Computed values

Within DFT (r2SCAN), orthorhombic Sm₂Co₂Ga (space group Immm) is found to have an E_form of -0.3 eV/atom.